Relaxed structures from a DFT study of an adlayer of C2H4 on Ir(100)

They can include metastable forms and reference structures, such as a clean host or a free molecule. Learned potentials proposed many of the starting structures, and made any amorphous part.

A slab (C10H20Ir80), relaxed in rev-vdW-DF2 with the first 48 atoms held:
110
Lattice="10.9144 0 0 0 10.9144 0 0 0 25" pbc="T T F"
Ir 0 0 6
Ir 2.729 0 6
Ir 5.457 0 6
Ir 8.186 0 6
Ir 0 2.729 6
Ir 2.729 2.729 6
Ir 5.457 2.729 6
Ir 8.186 2.729 6
Ir 0 5.457 6
Ir 2.729 5.457 6
Ir 5.457 5.457 6
Ir 8.186 5.457 6
Ir 0 8.186 6
Ir 2.729 8.186 6
Ir 5.457 8.186 6
Ir 8.186 8.186 6
Ir 1.364 1.364 7.929
Ir 4.093 1.364 7.929
Ir 6.822 1.364 7.929
Ir 9.55 1.364 7.929
Ir 1.364 4.093 7.929
Ir 4.093 4.093 7.929
Ir 6.822 4.093 7.929
Ir 9.55 4.093 7.929
Ir 1.364 6.822 7.929
Ir 4.093 6.822 7.929
Ir 6.822 6.822 7.929
Ir 9.55 6.822 7.929
Ir 1.364 9.55 7.929
Ir 4.093 9.55 7.929
Ir 6.822 9.55 7.929
Ir 9.55 9.55 7.929
Ir 0 0 9.859
Ir 2.729 0 9.859
Ir 5.457 0 9.859
Ir 8.186 0 9.859
Ir 0 2.729 9.859
Ir 2.729 2.729 9.859
Ir 5.457 2.729 9.859
Ir 8.186 2.729 9.859
Ir 0 5.457 9.859
Ir 2.729 5.457 9.859
Ir 5.457 5.457 9.859
Ir 8.186 5.457 9.859
Ir 0 8.186 9.859
Ir 2.729 8.186 9.859
Ir 5.457 8.186 9.859
Ir 8.186 8.186 9.859
Ir 1.373 1.366 11.802
Ir 4.11 1.353 11.848
Ir 6.809 1.356 11.831
Ir 9.543 1.369 11.813
Ir 1.371 4.096 11.805
Ir 4.102 4.095 11.825
Ir 6.816 4.099 11.816
Ir 9.547 4.095 11.818
Ir 1.354 6.821 11.829
Ir 4.087 6.823 11.829
Ir 6.821 6.835 11.837
Ir 9.559 6.817 11.823
Ir 1.352 9.547 11.828
Ir 6.827 9.54 11.832
Ir 9.558 9.549 11.822
Ir 4.082 9.555 11.832
Ir 8.199 0.003 13.618
Ir 2.731 2.73 13.615
Ir 10.911 2.729 13.602
Ir 5.462 5.467 13.638
Ir 8.181 5.456 13.626
Ir 2.716 8.183 13.625
Ir 0.01 0.042 13.682
Ir 2.69 0.012 13.692
Ir 5.476 2.747 13.699
Ir 8.164 2.732 13.695
Ir 0.017 5.415 13.689
Ir 2.715 5.448 13.697
Ir 5.437 8.196 13.697
Ir 8.222 8.184 13.69
Ir 10.893 8.182 13.705
Ir 5.469 10.874 13.7
C 2.051 0.1 15.737
C 0.606 0.474 15.698
C 0.653 4.973 15.697
C 2.089 5.384 15.743
C 8.809 8.199 15.747
C 7.565 2.741 15.751
C 6.076 2.853 15.755
C 10.3 8.173 15.759
C 5.34 8.769 15.755
C 5.531 10.248 15.751
H 0.445 1.543 15.91
H 0.524 3.897 15.895
H 5.708 3.821 16.124
H 2.238 6.398 16.142
H 4.351 8.453 16.118
H 6.514 10.565 16.13
H 2.703 0.848 16.214
H 7.945 1.796 16.169
H 5.554 2.023 16.248
H 8.087 3.602 16.194
H 2.764 4.667 16.234
H 8.338 7.303 16.182
H 10.726 7.269 16.199
H 8.375 9.117 16.171
H 10.763 9.052 16.215
H 2.229 10.011 16.155
H 4.726 10.813 16.241
H 10.876 5.533 16.345
H 6.133 8.194 16.251
H 10.843 10.799 16.333

A slab (C10H20Ir80), relaxed in rev-vdW-DF2 with the first 48 atoms held:
110
Lattice="10.9144 0 0 0 10.9144 0 0 0 25" pbc="T T F"
Ir 0 0 6
Ir 2.729 0 6
Ir 5.457 0 6
Ir 8.186 0 6
Ir 0 2.729 6
Ir 2.729 2.729 6
Ir 5.457 2.729 6
Ir 8.186 2.729 6
Ir 0 5.457 6
Ir 2.729 5.457 6
Ir 5.457 5.457 6
Ir 8.186 5.457 6
Ir 0 8.186 6
Ir 2.729 8.186 6
Ir 5.457 8.186 6
Ir 8.186 8.186 6
Ir 1.364 1.364 7.929
Ir 4.093 1.364 7.929
Ir 6.822 1.364 7.929
Ir 9.55 1.364 7.929
Ir 1.364 4.093 7.929
Ir 4.093 4.093 7.929
Ir 6.822 4.093 7.929
Ir 9.55 4.093 7.929
Ir 1.364 6.822 7.929
Ir 4.093 6.822 7.929
Ir 6.822 6.822 7.929
Ir 9.55 6.822 7.929
Ir 1.364 9.55 7.929
Ir 4.093 9.55 7.929
Ir 6.822 9.55 7.929
Ir 9.55 9.55 7.929
Ir 0 0 9.859
Ir 2.729 0 9.859
Ir 5.457 0 9.859
Ir 8.186 0 9.859
Ir 0 2.729 9.859
Ir 2.729 2.729 9.859
Ir 5.457 2.729 9.859
Ir 8.186 2.729 9.859
Ir 0 5.457 9.859
Ir 2.729 5.457 9.859
Ir 5.457 5.457 9.859
Ir 8.186 5.457 9.859
Ir 0 8.186 9.859
Ir 2.729 8.186 9.859
Ir 5.457 8.186 9.859
Ir 8.186 8.186 9.859
Ir 1.369 1.358 11.837
Ir 4.083 1.381 11.847
Ir 6.831 1.368 11.825
Ir 1.357 4.1 11.84
Ir 4.088 4.073 11.838
Ir 6.824 4.089 11.814
Ir 1.363 6.827 11.824
Ir 4.085 6.821 11.796
Ir 6.828 6.825 11.795
Ir 9.552 6.823 11.822
Ir 1.362 9.536 11.827
Ir 9.552 9.541 11.827
Ir 4.09 9.559 11.796
Ir 6.826 9.555 11.796
Ir 9.545 1.371 11.86
Ir 9.557 4.086 11.861
Ir 2.752 5.473 13.626
Ir 5.456 5.475 13.619
Ir 8.161 5.475 13.624
Ir 5.456 8.172 13.591
Ir 0 10.897 13.628
Ir 5.458 10.903 13.603
Ir 0.03 2.71 13.707
Ir 2.698 2.743 13.707
Ir 5.489 2.73 13.697
Ir 8.152 2.748 13.703
Ir 10.913 5.495 13.693
Ir 2.772 8.197 13.683
Ir 8.145 8.195 13.68
Ir 10.913 8.164 13.705
Ir 2.741 10.875 13.692
Ir 8.174 10.873 13.695
C 3.204 8.803 15.698
C 7.703 8.789 15.694
C 2.818 10.245 15.738
C 8.094 10.229 15.738
C 0.618 2.613 15.765
C 6.082 2.727 15.759
C 2.095 2.817 15.764
C 7.568 2.864 15.762
C 10.908 6.078 15.751
C 10.909 7.569 15.759
H 6.629 8.642 15.892
H 4.276 8.651 15.9
H 0.31 1.621 16.126
H 2.409 3.806 16.13
H 7.918 3.842 16.123
H 9.103 10.393 16.149
H 5.719 1.772 16.168
H 5.543 3.576 16.204
H 0.899 5.629 16.188
H 9.999 5.626 16.179
H 0.886 8.014 16.208
H 10.018 8.017 16.206
H 1.813 10.415 16.154
H 3.56 10.902 16.219
H 7.358 10.884 16.229
H 2.673 2.022 16.255
H 8.113 2.048 16.255
H 0.037 3.403 16.259
H 2.626 8.12 16.337
H 8.275 8.1 16.333

A slab (C12H24Ir80), relaxed in rev-vdW-DF2 with the first 48 atoms held:
116
Lattice="10.9144 0 0 0 10.9144 0 0 0 25" pbc="T T F"
Ir 0 0 6
Ir 2.729 0 6
Ir 5.457 0 6
Ir 8.186 0 6
Ir 0 2.729 6
Ir 2.729 2.729 6
Ir 5.457 2.729 6
Ir 8.186 2.729 6
Ir 0 5.457 6
Ir 2.729 5.457 6
Ir 5.457 5.457 6
Ir 8.186 5.457 6
Ir 0 8.186 6
Ir 2.729 8.186 6
Ir 5.457 8.186 6
Ir 8.186 8.186 6
Ir 1.364 1.364 7.929
Ir 4.093 1.364 7.929
Ir 6.822 1.364 7.929
Ir 9.55 1.364 7.929
Ir 1.364 4.093 7.929
Ir 4.093 4.093 7.929
Ir 6.822 4.093 7.929
Ir 9.55 4.093 7.929
Ir 1.364 6.822 7.929
Ir 4.093 6.822 7.929
Ir 6.822 6.822 7.929
Ir 9.55 6.822 7.929
Ir 1.364 9.55 7.929
Ir 4.093 9.55 7.929
Ir 6.822 9.55 7.929
Ir 9.55 9.55 7.929
Ir 0 0 9.859
Ir 2.729 0 9.859
Ir 5.457 0 9.859
Ir 8.186 0 9.859
Ir 0 2.729 9.859
Ir 2.729 2.729 9.859
Ir 5.457 2.729 9.859
Ir 8.186 2.729 9.859
Ir 0 5.457 9.859
Ir 2.729 5.457 9.859
Ir 5.457 5.457 9.859
Ir 8.186 5.457 9.859
Ir 0 8.186 9.859
Ir 2.729 8.186 9.859
Ir 5.457 8.186 9.859
Ir 8.186 8.186 9.859
Ir 6.837 1.342 11.84
Ir 1.36 1.364 11.818
Ir 4.097 1.362 11.789
Ir 1.349 4.116 11.84
Ir 4.089 4.096 11.789
Ir 6.826 4.093 11.818
Ir 1.36 6.821 11.818
Ir 4.097 6.819 11.789
Ir 6.837 6.799 11.84
Ir 1.349 9.573 11.84
Ir 4.089 9.553 11.789
Ir 6.826 9.551 11.818
Ir 9.541 1.357 11.857
Ir 9.559 4.101 11.856
Ir 9.541 6.814 11.857
Ir 9.559 9.558 11.857
Ir 2.754 2.736 13.595
Ir 5.431 2.722 13.595
Ir 2.754 8.193 13.595
Ir 5.432 8.179 13.595
Ir 2.766 0.007 13.677
Ir 0.017 0.066 13.733
Ir 0.04 2.737 13.677
Ir 8.146 2.72 13.677
Ir 8.169 5.392 13.733
Ir 0.018 5.523 13.733
Ir 2.766 5.464 13.677
Ir 5.42 5.451 13.677
Ir 0.04 8.194 13.677
Ir 8.146 8.178 13.677
Ir 8.168 10.849 13.733
Ir 5.42 10.908 13.677
C 3.349 0.025 15.734
C 0.392 2.329 15.724
C 7.795 3.13 15.724
C 4.838 5.434 15.734
C 3.349 5.483 15.734
C 0.393 7.787 15.724
C 7.793 8.586 15.724
C 4.838 10.892 15.734
C 0.101 0.868 15.754
C 8.085 4.591 15.754
C 0.103 6.326 15.754
C 8.084 10.047 15.754
H 1.425 2.595 15.997
H 6.762 2.863 15.998
H 1.426 8.054 15.997
H 6.76 8.32 15.997
H 10.025 0.687 16.176
H 5.314 0.861 16.184
H 2.94 0.953 16.159
H 5.247 4.507 16.159
H 2.873 4.599 16.185
H 9.076 4.772 16.176
H 10.027 6.146 16.176
H 5.315 6.318 16.184
H 2.941 6.411 16.159
H 5.246 9.965 16.16
H 2.872 10.056 16.185
H 9.075 10.226 16.175
H 0.857 0.248 16.254
H 8.501 2.499 16.285
H 10.601 2.96 16.285
H 7.329 5.21 16.253
H 0.86 5.707 16.252
H 8.498 7.954 16.286
H 10.602 8.419 16.285
H 7.329 10.667 16.253

A slab (C12H24Ir80), relaxed in rev-vdW-DF2 with the first 48 atoms held:
116
Lattice="10.9144 0 0 0 10.9144 0 0 0 25" pbc="T T F"
Ir 0 0 6
Ir 2.729 0 6
Ir 5.457 0 6
Ir 8.186 0 6
Ir 0 2.729 6
Ir 2.729 2.729 6
Ir 5.457 2.729 6
Ir 8.186 2.729 6
Ir 0 5.457 6
Ir 2.729 5.457 6
Ir 5.457 5.457 6
Ir 8.186 5.457 6
Ir 0 8.186 6
Ir 2.729 8.186 6
Ir 5.457 8.186 6
Ir 8.186 8.186 6
Ir 1.364 1.364 7.929
Ir 4.093 1.364 7.929
Ir 6.822 1.364 7.929
Ir 9.55 1.364 7.929
Ir 1.364 4.093 7.929
Ir 4.093 4.093 7.929
Ir 6.822 4.093 7.929
Ir 9.55 4.093 7.929
Ir 1.364 6.822 7.929
Ir 4.093 6.822 7.929
Ir 6.822 6.822 7.929
Ir 9.55 6.822 7.929
Ir 1.364 9.55 7.929
Ir 4.093 9.55 7.929
Ir 6.822 9.55 7.929
Ir 9.55 9.55 7.929
Ir 0 0 9.859
Ir 2.729 0 9.859
Ir 5.457 0 9.859
Ir 8.186 0 9.859
Ir 0 2.729 9.859
Ir 2.729 2.729 9.859
Ir 5.457 2.729 9.859
Ir 8.186 2.729 9.859
Ir 0 5.457 9.859
Ir 2.729 5.457 9.859
Ir 5.457 5.457 9.859
Ir 8.186 5.457 9.859
Ir 0 8.186 9.859
Ir 2.729 8.186 9.859
Ir 5.457 8.186 9.859
Ir 8.186 8.186 9.859
Ir 6.837 1.342 11.84
Ir 1.36 1.364 11.818
Ir 4.097 1.362 11.79
Ir 1.349 4.115 11.84
Ir 4.089 4.096 11.789
Ir 6.826 4.094 11.818
Ir 1.36 6.821 11.818
Ir 4.097 6.819 11.789
Ir 6.837 6.8 11.84
Ir 1.349 9.573 11.84
Ir 4.089 9.553 11.789
Ir 6.826 9.551 11.818
Ir 9.541 1.357 11.857
Ir 9.559 4.101 11.856
Ir 9.541 6.814 11.856
Ir 9.559 9.558 11.856
Ir 2.754 2.735 13.595
Ir 5.432 2.722 13.594
Ir 2.754 8.193 13.595
Ir 5.432 8.18 13.595
Ir 2.766 0.007 13.677
Ir 0.017 0.066 13.732
Ir 0.04 2.738 13.677
Ir 8.146 2.721 13.678
Ir 8.169 5.393 13.732
Ir 0.018 5.523 13.732
Ir 2.766 5.464 13.677
Ir 5.42 5.451 13.677
Ir 0.04 8.195 13.677
Ir 8.146 8.178 13.677
Ir 8.168 10.85 13.732
Ir 5.42 10.908 13.677
C 3.348 0.02 15.735
C 0.388 2.331 15.725
C 7.794 3.133 15.725
C 4.838 5.438 15.734
C 3.349 5.481 15.734
C 0.393 7.786 15.724
C 7.799 8.588 15.725
C 4.837 10.894 15.735
C 0.098 0.871 15.754
C 8.085 4.594 15.754
C 0.103 6.325 15.754
C 8.085 10.05 15.754
H 1.42 2.6 16.002
H 6.761 2.867 15.999
H 1.426 8.053 15.996
H 6.767 8.317 16.001
H 10.02 0.691 16.172
H 2.934 0.944 16.162
H 5.309 0.868 16.182
H 5.25 4.514 16.161
H 2.876 4.594 16.183
H 9.077 4.774 16.173
H 10.026 6.143 16.173
H 5.312 6.325 16.18
H 2.937 6.406 16.16
H 2.875 10.047 16.182
H 5.251 9.97 16.162
H 9.076 10.234 16.175
H 0.853 0.249 16.253
H 8.499 2.501 16.285
H 10.594 2.963 16.282
H 7.331 5.216 16.253
H 0.858 5.704 16.252
H 8.508 7.958 16.282
H 10.602 8.418 16.284
H 7.327 10.668 16.251

A slab (C12H24Ir80), relaxed in rev-vdW-DF2 with the first 48 atoms held:
116
Lattice="10.9144 0 0 0 10.9144 0 0 0 25" pbc="T T F"
Ir 0 0 6
Ir 2.729 0 6
Ir 5.457 0 6
Ir 8.186 0 6
Ir 0 2.729 6
Ir 2.729 2.729 6
Ir 5.457 2.729 6
Ir 8.186 2.729 6
Ir 0 5.457 6
Ir 2.729 5.457 6
Ir 5.457 5.457 6
Ir 8.186 5.457 6
Ir 0 8.186 6
Ir 2.729 8.186 6
Ir 5.457 8.186 6
Ir 8.186 8.186 6
Ir 1.364 1.364 7.929
Ir 4.093 1.364 7.929
Ir 6.822 1.364 7.929
Ir 9.55 1.364 7.929
Ir 1.364 4.093 7.929
Ir 4.093 4.093 7.929
Ir 6.822 4.093 7.929
Ir 9.55 4.093 7.929
Ir 1.364 6.822 7.929
Ir 4.093 6.822 7.929
Ir 6.822 6.822 7.929
Ir 9.55 6.822 7.929
Ir 1.364 9.55 7.929
Ir 4.093 9.55 7.929
Ir 6.822 9.55 7.929
Ir 9.55 9.55 7.929
Ir 0 0 9.859
Ir 2.729 0 9.859
Ir 5.457 0 9.859
Ir 8.186 0 9.859
Ir 0 2.729 9.859
Ir 2.729 2.729 9.859
Ir 5.457 2.729 9.859
Ir 8.186 2.729 9.859
Ir 0 5.457 9.859
Ir 2.729 5.457 9.859
Ir 5.457 5.457 9.859
Ir 8.186 5.457 9.859
Ir 0 8.186 9.859
Ir 2.729 8.186 9.859
Ir 5.457 8.186 9.859
Ir 8.186 8.186 9.859
Ir 1.362 1.363 11.827
Ir 4.077 1.391 11.842
Ir 6.831 1.368 11.815
Ir 9.537 1.366 11.845
Ir 6.816 4.089 11.823
Ir 4.082 6.819 11.809
Ir 6.829 6.821 11.795
Ir 9.556 6.823 11.821
Ir 1.357 9.529 11.822
Ir 9.556 9.534 11.819
Ir 4.085 9.564 11.787
Ir 6.832 9.557 11.784
Ir 1.371 4.105 11.861
Ir 4.085 4.078 11.857
Ir 9.553 4.088 11.851
Ir 1.381 6.813 11.852
Ir 8.177 5.472 13.619
Ir 5.463 8.207 13.566
Ir 5.46 10.905 13.589
Ir 10.91 10.889 13.613
Ir 2.669 2.715 13.736
Ir 5.482 2.702 13.695
Ir 8.146 2.741 13.699
Ir 10.909 2.693 13.679
Ir 2.795 5.477 13.729
Ir 5.474 5.499 13.666
Ir 10.898 5.482 13.696
Ir 2.772 8.228 13.686
Ir 8.149 8.199 13.679
Ir 10.913 8.155 13.714
Ir 2.735 10.891 13.672
Ir 8.179 10.873 13.689
C 0.387 2.414 15.737
C 6.074 2.513 15.743
C 3.616 5.561 15.743
C 5.076 5.856 15.713
C 7.736 8.802 15.695
C 3.17 8.893 15.697
C 8.15 10.238 15.734
C 2.828 10.341 15.727
C 1.859 2.638 15.758
C 7.537 2.82 15.752
C 10.79 6.014 15.755
C 10.903 7.503 15.76
H 4.233 8.72 15.921
H 6.661 8.685 15.904
H 0.068 1.406 16.043
H 5.339 6.885 15.993
H 5.845 1.483 16.054
H 7.766 3.836 16.107
H 9.825 5.636 16.127
H 9.168 10.385 16.126
H 3.594 0.07 16.186
H 2.443 1.847 16.243
H 2.092 3.614 16.189
H 3.439 4.567 16.16
H 0.712 5.492 16.243
H 0.926 7.861 16.192
H 10.064 8.023 16.232
H 1.834 10.544 16.154
H 7.437 10.901 16.246
H 8.169 2.081 16.265
H 5.436 3.218 16.294
H 10.708 3.179 16.259
H 5.711 5.157 16.274
H 3.001 6.313 16.255
H 8.299 8.107 16.334
H 2.556 8.26 16.351

A slab (C12H24Ir80), relaxed in rev-vdW-DF2 with the first 48 atoms held:
116
Lattice="10.9144 0 0 0 10.9144 0 0 0 25" pbc="T T F"
Ir 0 0 6
Ir 2.729 0 6
Ir 5.457 0 6
Ir 8.186 0 6
Ir 0 2.729 6
Ir 2.729 2.729 6
Ir 5.457 2.729 6
Ir 8.186 2.729 6
Ir 0 5.457 6
Ir 2.729 5.457 6
Ir 5.457 5.457 6
Ir 8.186 5.457 6
Ir 0 8.186 6
Ir 2.729 8.186 6
Ir 5.457 8.186 6
Ir 8.186 8.186 6
Ir 1.364 1.364 7.929
Ir 4.093 1.364 7.929
Ir 6.822 1.364 7.929
Ir 9.55 1.364 7.929
Ir 1.364 4.093 7.929
Ir 4.093 4.093 7.929
Ir 6.822 4.093 7.929
Ir 9.55 4.093 7.929
Ir 1.364 6.822 7.929
Ir 4.093 6.822 7.929
Ir 6.822 6.822 7.929
Ir 9.55 6.822 7.929
Ir 1.364 9.55 7.929
Ir 4.093 9.55 7.929
Ir 6.822 9.55 7.929
Ir 9.55 9.55 7.929
Ir 0 0 9.859
Ir 2.729 0 9.859
Ir 5.457 0 9.859
Ir 8.186 0 9.859
Ir 0 2.729 9.859
Ir 2.729 2.729 9.859
Ir 5.457 2.729 9.859
Ir 8.186 2.729 9.859
Ir 0 5.457 9.859
Ir 2.729 5.457 9.859
Ir 5.457 5.457 9.859
Ir 8.186 5.457 9.859
Ir 0 8.186 9.859
Ir 2.729 8.186 9.859
Ir 5.457 8.186 9.859
Ir 8.186 8.186 9.859
Ir 6.837 1.342 11.84
Ir 1.36 1.364 11.818
Ir 4.097 1.362 11.789
Ir 1.349 4.115 11.84
Ir 4.089 4.096 11.79
Ir 6.826 4.093 11.818
Ir 1.36 6.821 11.818
Ir 4.097 6.819 11.789
Ir 6.837 6.799 11.84
Ir 1.35 9.572 11.84
Ir 4.089 9.553 11.789
Ir 6.826 9.551 11.818
Ir 9.541 1.356 11.856
Ir 9.559 4.101 11.856
Ir 9.541 6.814 11.856
Ir 9.559 9.558 11.856
Ir 2.754 2.735 13.595
Ir 5.431 2.722 13.595
Ir 2.755 8.192 13.595
Ir 5.432 8.179 13.595
Ir 2.766 0.007 13.677
Ir 0.017 0.065 13.732
Ir 0.04 2.737 13.678
Ir 8.146 2.72 13.677
Ir 8.169 5.392 13.732
Ir 0.017 5.522 13.732
Ir 2.766 5.464 13.677
Ir 5.42 5.451 13.677
Ir 0.04 8.194 13.677
Ir 8.146 8.177 13.677
Ir 8.169 10.85 13.732
Ir 5.42 10.908 13.677
C 3.349 0.022 15.734
C 0.389 2.329 15.725
C 7.794 3.13 15.724
C 4.839 5.439 15.734
C 3.35 5.477 15.734
C 0.392 7.785 15.724
C 7.798 8.586 15.725
C 4.838 10.893 15.734
C 0.102 0.867 15.753
C 8.086 4.59 15.753
C 0.101 6.325 15.754
C 8.085 10.048 15.753
H 1.42 2.599 16.001
H 6.76 2.864 15.997
H 1.425 8.052 15.998
H 6.767 8.317 16
H 10.026 0.683 16.174
H 2.938 0.947 16.16
H 5.312 0.864 16.182
H 5.254 4.516 16.163
H 2.879 4.588 16.181
H 9.078 4.769 16.172
H 10.024 6.143 16.173
H 5.31 6.328 16.18
H 2.935 6.4 16.162
H 5.249 9.967 16.161
H 2.874 10.05 16.183
H 9.076 10.232 16.174
H 0.86 0.248 16.251
H 8.499 2.497 16.284
H 10.594 2.958 16.284
H 7.332 5.212 16.253
H 0.856 5.703 16.252
H 8.507 7.956 16.284
H 10.601 8.418 16.284
H 7.328 10.667 16.252

A slab (C14H28Ir80), relaxed in rev-vdW-DF2 with the first 48 atoms held:
122
Lattice="10.9144 0 0 0 10.9144 0 0 0 25" pbc="T T F"
Ir 0 0 6
Ir 2.729 0 6
Ir 5.457 0 6
Ir 8.186 0 6
Ir 0 2.729 6
Ir 2.729 2.729 6
Ir 5.457 2.729 6
Ir 8.186 2.729 6
Ir 0 5.457 6
Ir 2.729 5.457 6
Ir 5.457 5.457 6
Ir 8.186 5.457 6
Ir 0 8.186 6
Ir 2.729 8.186 6
Ir 5.457 8.186 6
Ir 8.186 8.186 6
Ir 1.364 1.364 7.929
Ir 4.093 1.364 7.929
Ir 6.822 1.364 7.929
Ir 9.55 1.364 7.929
Ir 1.364 4.093 7.929
Ir 4.093 4.093 7.929
Ir 6.822 4.093 7.929
Ir 9.55 4.093 7.929
Ir 1.364 6.822 7.929
Ir 4.093 6.822 7.929
Ir 6.822 6.822 7.929
Ir 9.55 6.822 7.929
Ir 1.364 9.55 7.929
Ir 4.093 9.55 7.929
Ir 6.822 9.55 7.929
Ir 9.55 9.55 7.929
Ir 0 0 9.859
Ir 2.729 0 9.859
Ir 5.457 0 9.859
Ir 8.186 0 9.859
Ir 0 2.729 9.859
Ir 2.729 2.729 9.859
Ir 5.457 2.729 9.859
Ir 8.186 2.729 9.859
Ir 0 5.457 9.859
Ir 2.729 5.457 9.859
Ir 5.457 5.457 9.859
Ir 8.186 5.457 9.859
Ir 0 8.186 9.859
Ir 2.729 8.186 9.859
Ir 5.457 8.186 9.859
Ir 8.186 8.186 9.859
Ir 4.104 1.366 11.842
Ir 6.81 1.364 11.841
Ir 1.349 4.084 11.812
Ir 4.11 4.086 11.822
Ir 6.829 4.101 11.83
Ir 9.547 4.072 11.841
Ir 1.348 6.817 11.805
Ir 4.083 6.827 11.8
Ir 6.832 6.815 11.8
Ir 9.566 6.823 11.805
Ir 4.086 9.543 11.828
Ir 1.368 9.569 11.841
Ir 6.804 9.558 11.82
Ir 9.566 9.557 11.81
Ir 1.368 1.349 11.852
Ir 9.548 1.378 11.851
Ir 2.727 5.455 13.586
Ir 8.188 8.184 13.584
Ir 10.849 0.003 13.717
Ir 0.067 2.719 13.719
Ir 8.159 2.733 13.706
Ir 2.744 2.771 13.659
Ir 5.492 2.757 13.702
Ir 10.88 5.446 13.691
Ir 5.45 5.497 13.668
Ir 8.207 5.503 13.666
Ir 2.707 8.137 13.664
Ir 0.032 8.192 13.689
Ir 5.463 8.155 13.662
Ir 2.758 10.902 13.707
Ir 5.425 10.893 13.699
Ir 8.171 10.869 13.656
C 9.94 0.113 15.716
C 0.972 2.58 15.719
C 6.092 2.936 15.746
C 2.322 3.202 15.693
C 10.162 5.383 15.711
C 8.783 5.939 15.68
C 5.375 6.111 15.715
C 5.53 7.585 15.713
C 2.119 7.65 15.667
C 0.755 8.243 15.706
C 8.598 10.39 15.68
C 4.846 10.749 15.748
C 7.57 2.734 15.759
H 2.121 6.563 15.849
C 3.357 10.857 15.76
H 2.309 4.28 15.915
H 8.744 7.019 15.89
H 8.629 9.307 15.882
H 9.865 1.172 15.975
H 1.034 1.518 15.966
H 10.126 4.336 16.014
H 0.823 9.288 16.011
H 5.779 3.915 16.096
H 4.407 5.768 16.108
H 6.5 7.928 16.105
H 5.233 9.806 16.129
H 2.993 0.871 16.212
H 7.868 1.771 16.182
H 8.139 3.536 16.245
H 6.198 5.6 16.224
H 4.71 8.107 16.213
H 2.845 10.005 16.22
H 5.364 0.647 16.259
H 5.516 2.183 16.29
H 3.109 2.717 16.288
H 8.059 5.418 16.324
H 10.904 5.921 16.317
H 0.001 7.726 16.316
H 2.855 8.128 16.33
H 7.804 10.848 16.288
H 0.243 3.076 16.375
H 10.674 10.533 16.367

A slab (C14H28Ir80), relaxed in rev-vdW-DF2 with the first 48 atoms held:
122
Lattice="10.9144 0 0 0 10.9144 0 0 0 25" pbc="T T F"
Ir 0 0 6
Ir 2.729 0 6
Ir 5.457 0 6
Ir 8.186 0 6
Ir 0 2.729 6
Ir 2.729 2.729 6
Ir 5.457 2.729 6
Ir 8.186 2.729 6
Ir 0 5.457 6
Ir 2.729 5.457 6
Ir 5.457 5.457 6
Ir 8.186 5.457 6
Ir 0 8.186 6
Ir 2.729 8.186 6
Ir 5.457 8.186 6
Ir 8.186 8.186 6
Ir 1.364 1.364 7.929
Ir 4.093 1.364 7.929
Ir 6.822 1.364 7.929
Ir 9.55 1.364 7.929
Ir 1.364 4.093 7.929
Ir 4.093 4.093 7.929
Ir 6.822 4.093 7.929
Ir 9.55 4.093 7.929
Ir 1.364 6.822 7.929
Ir 4.093 6.822 7.929
Ir 6.822 6.822 7.929
Ir 9.55 6.822 7.929
Ir 1.364 9.55 7.929
Ir 4.093 9.55 7.929
Ir 6.822 9.55 7.929
Ir 9.55 9.55 7.929
Ir 0 0 9.859
Ir 2.729 0 9.859
Ir 5.457 0 9.859
Ir 8.186 0 9.859
Ir 0 2.729 9.859
Ir 2.729 2.729 9.859
Ir 5.457 2.729 9.859
Ir 8.186 2.729 9.859
Ir 0 5.457 9.859
Ir 2.729 5.457 9.859
Ir 5.457 5.457 9.859
Ir 8.186 5.457 9.859
Ir 0 8.186 9.859
Ir 2.729 8.186 9.859
Ir 5.457 8.186 9.859
Ir 8.186 8.186 9.859
Ir 1.375 1.349 11.818
Ir 4.073 1.365 11.81
Ir 6.814 1.356 11.806
Ir 9.572 1.366 11.814
Ir 1.361 4.106 11.812
Ir 4.081 4.104 11.82
Ir 6.829 4.082 11.801
Ir 9.55 4.095 11.832
Ir 1.35 6.836 11.825
Ir 4.108 6.823 11.83
Ir 6.83 6.823 11.818
Ir 9.537 6.836 11.846
Ir 1.368 9.527 11.847
Ir 4.094 9.532 11.837
Ir 9.549 9.543 11.842
Ir 6.822 9.569 11.832
Ir 0.016 0.011 13.619
Ir 5.445 2.727 13.588
Ir 10.905 5.449 13.619
Ir 5.426 0.045 13.679
Ir 8.206 0.05 13.678
Ir 0.037 2.734 13.673
Ir 2.702 2.739 13.688
Ir 8.19 2.708 13.655
Ir 5.488 5.414 13.666
Ir 8.162 5.436 13.696
Ir 2.723 5.473 13.661
Ir 2.751 8.137 13.698
Ir 5.491 8.185 13.683
Ir 8.143 8.216 13.689
Ir 2.747 10.884 13.699
Ir 10.894 8.188 13.809
C 4.784 0.422 15.696
C 8.324 0.719 15.717
C 8.194 2.193 15.711
C 0.622 2.771 15.73
C 2.111 2.83 15.74
C 6.065 4.911 15.667
C 7.525 5.222 15.726
C 2.746 5.972 15.719
C 2.901 7.448 15.735
C 6.086 8.227 15.731
C 7.551 8.465 15.724
C 3.42 10.73 15.725
H 4.774 1.504 15.904
H 5.83 3.852 15.872
C 10.68 7.455 15.856
C 10.776 8.881 15.871
H 9.719 6.978 16.03
H 7.812 9.469 16.043
H 3.457 9.683 16.024
H 9.291 0.374 16.108
H 7.238 2.531 16.131
H 1.802 5.599 16.138
H 3.88 7.752 16.105
H 9.879 9.457 16.083
H 7.494 0.235 16.246
H 0.214 1.848 16.17
H 2.588 1.98 16.23
H 9.033 2.726 16.171
H 0.132 3.659 16.162
H 2.518 3.751 16.156
H 8.152 4.456 16.188
H 3.582 5.424 16.168
H 7.71 6.174 16.223
H 0.604 6.866 16.208
H 5.812 7.262 16.162
H 5.501 9.021 16.207
H 0.789 9.357 16.199
H 2.658 0.328 16.331
H 5.438 5.531 16.324
H 8.137 7.756 16.316
H 2.125 7.993 16.28
H 5.532 10.849 16.341
